First-principles data

HSE12 run on WTiO4 (I41md), (110) surface, 11.9 Å film finished: density of electronic states g(E) within roughly 0.2 eV on either side of the Fermi level = 0.239 states/eV per atom
HSE run on YPt2In (P21/m) (remark: doubtful) finished: density of electronic states g(E) within roughly 0.2 eV on either side of the Fermi level = 0.432 states/eV per atom